First-principles data

Task: estimate the GGA-PBEsol result for a (100)-oriented film of BaCuGe3 (~9 Å thick, indexed on the ordered crystal's axes, outermost Cu replaced by Au).
Answer: average nearest-neighbor distance 2.669 Å, geometric thickness (center to center of the outermost atoms) 6.858 Å and minimum distance d_min from a substitution site to any atom in the rest of the slab 2.551 Å